Simulation summary

[ωB97X-D3(BJ)] reactant complex of the gas-phase abstraction Ru(cod)(CO)3 + O → Ru(cyclo[CH2CH2CHCHCH2CHCHCH])(CO)3 + OH, triplet; cod: 1,5-cyclooctadiene: C-H distance (bond that the reaction breaks) = 1.10 Å, C-H Mayer bond order (bond that the reaction breaks) = 0.92, O-H distance (bond that the reaction forms) = 2.23 Å, O-H Mayer bond order (bond that the reaction forms) = 0.00
[ωB97X-D3(BJ)] the reactant complex of the gas-phase abstraction Al(CH3CH(CH3)O)(CH3)2 + O → Al(CH3CH(CH3)O)(CH2)(CH3) + OH, triplet: C-H distance (bond that the reaction breaks) = 1.09 Å, C-H Mayer bond order (bond that the reaction breaks) = 0.95, O-H distance (bond that the reaction forms) = 3.02 Å, O-H Mayer bond order (bond that the reaction forms) = 0.00
[ωB97X-D3(BJ)] reactant complex of the gas-phase abstraction Pt(CH3)2(cod) + F → Pt(CH2)(CH3)(cod) + HF, doublet; cod: 1,5-cyclooctadiene: C-H distance (bond that the reaction breaks) = 1.10 Å, C-H Mayer bond order (bond that the reaction breaks) = 0.95, F-H distance (bond that the reaction forms) = 2.52 Å, F-H Mayer bond order (bond that the reaction forms) = 0.00
[ωB97X-D3(BJ)] intermediate of the gas-phase oxidative addition Rh(EtCp)(CO) + CH4 → RhH(EtCp)(CH3)(CO), total spin 0, having both the existing and the new bonds: C-H distance (bond that the reaction breaks) = 1.14 Å, C-H Mayer bond order (bond that the reaction breaks) = 0.82, Rh-C distance (bond that the reaction forms) = 2.48 Å, Rh-C Mayer bond order (bond that the reaction forms) = 0.25, Rh-H distance (bond that the reaction forms) = 1.88 Å, Rh-H Mayer bond order (bond that the reaction forms) = 0.20
[ωB97X-D3(BJ)] transition state of the gas-phase abstraction Ta((CH3)3CN)(N(CH3)2)3 + CH3 → Ta((CH3)3CN)(CH3NCH2)(N(CH3)2)2 + CH4, on the S = 1/2 spin surface: C-H distance (breaking bond) = 1.27 Å, C-H Mayer bond order (breaking bond) = 0.61, C-H distance (forming bond) = 1.46 Å, C-H Mayer bond order (forming bond) = 0.43
[ωB97X-D3(BJ)] reactant complex of the gas-phase abstraction Ru(dmbd)(CO)3 + O → Ru(CH3C(CH2)C(CH2)CH2)(CO)3 + OH, triplet; dmbd: 2,3-dimethylbutadiene: C-H distance (bond that the reaction breaks) = 1.10 Å, C-H Mayer bond order (bond that the reaction breaks) = 0.94, O-H distance (bond that the reaction forms) = 2.13 Å, O-H Mayer bond order (bond that the reaction forms) = 0.02
[ωB97X-D3(BJ)] the gas-phase abstraction MoH2(EtCp)2 + H → MoH2(cyclo[C(CHCH3)CHCHCHCH])(EtCp) + H2: C-H distance (reacting bond in the first reactant) = 1.10 Å, C-H Mayer bond order (reacting bond in the first reactant) = 0.94, Hirshfeld charge on the Mo in the first reactant = 0.35 e, Hirshfeld charge on the C at the reaction site in the first reactant = -0.07 e
[ωB97X-D3(BJ)] TS(Ga(C2H5)3 + Cl → Ga(CH3CH)(C2H5)2 + HCl, gas-phase abstraction), on the S = 1/2 spin surface: C-H distance (breaking bond) = 1.63 Å, C-H Mayer bond order (breaking bond) = 0.24, Cl-H distance (forming bond) = 1.40 Å, Cl-H Mayer bond order (forming bond) = 0.71
[ωB97X-D3(BJ)] Ir(Me-amd)(CO)2 + OH → Ir(CH3NC(CH2)NCH3)(CO)2 + H2O in the gas phase, Me-amd: N,N'-dimethylacetamidinate: C-H distance (reacting bond in the first reactant) = 1.10 Å, C-H Mayer bond order (reacting bond in the first reactant) = 0.94, Hirshfeld charge on the Ir in the first reactant = 0.06 e, Hirshfeld charge on the C at the reaction site in the first reactant = -0.10 e
[ωB97X-D3(BJ)] gas-phase abstraction reaction between Rh(Me-amd)(CO)2 and bromine atoms producing Rh(CH3NC(CH2)NCH3)(CO)2 plus HBr, Me-amd: N,N'-dimethylacetamidinate: C-H distance (reacting bond in the first reactant) = 1.10 Å, C-H Mayer bond order (reacting bond in the first reactant) = 0.94, Hirshfeld charge on the Rh in the first reactant = 0.22 e, Hirshfeld charge on the C at the reaction site in the first reactant = -0.10 e
[ωB97X-D3(BJ)] reactant complex of the gas-phase abstraction Mo((CH3)3CN)2(N(CH3)2)2 + OH → Mo((CH3)3CN)2(CH3NCH2)(N(CH3)2) + H2O, doublet state: C-H distance (bond that the reaction breaks) = 1.11 Å, C-H Mayer bond order (bond that the reaction breaks) = 0.91, O-H distance (bond that the reaction forms) = 2.73 Å, O-H Mayer bond order (bond that the reaction forms) = 0.00
[ωB97X-D3(BJ)] transition state of the gas-phase oxidative addition IrCp + CH4 → IrH(CH3)Cp, reaction step 2 of 2 on the singlet potential energy surface: C-H distance (bond that the reaction breaks) = 1.22 Å, C-H Mayer bond order (bond that the reaction breaks) = 0.68, Ir-C distance (bond that the reaction forms) = 2.11 Å, Ir-C Mayer bond order (bond that the reaction forms) = 0.56, Ir-H distance (bond that the reaction forms) = 1.77 Å, Ir-H Mayer bond order (bond that the reaction forms) = 0.35
[ωB97X-D3(BJ)] the transition state of the gas-phase abstraction Sb(N(CH3)2)3 + CH3 → Sb(CH3NCH2)(N(CH3)2)2 + CH4, doublet path: C-H distance (breaking bond) = 1.27 Å, C-H Mayer bond order (breaking bond) = 0.61, C-H distance (forming bond) = 1.48 Å, C-H Mayer bond order (forming bond) = 0.43
[ωB97X-D3(BJ)] transition state for gas-phase oxidative addition of CH4 to IrH(PF3)3 to give IrH2(CH3)(PF3)3, singlet reaction channel: C-H distance (breaking bond) = 1.50 Å, C-H Mayer bond order (breaking bond) = 0.43, Ir-C distance (forming bond) = 2.28 Å, Ir-C Mayer bond order (forming bond) = 0.54, Ir-H distance (forming bond) = 1.65 Å, Ir-H Mayer bond order (forming bond) = 0.52
[ωB97X-D3(BJ)] the gas-phase abstraction SiH(CH3)3 + CH3 → SiH(CH2)(CH3)2 + CH4: C-H distance (reacting bond in the first reactant) = 1.10 Å, C-H Mayer bond order (reacting bond in the first reactant) = 0.93, Hirshfeld charge on the C at the reaction site in the first reactant = -0.24 e
[ωB97X-D3(BJ)] the gas-phase abstraction Cu(P(CH3)3)Cp + NH2 → Cu(P(CH2)(CH3)2)Cp + NH3: C-H distance (reacting bond in the first reactant) = 1.10 Å, C-H Mayer bond order (reacting bond in the first reactant) = 0.94, Hirshfeld charge on the Cu in the first reactant = 0.28 e, Hirshfeld charge on the C at the reaction site in the first reactant = -0.17 e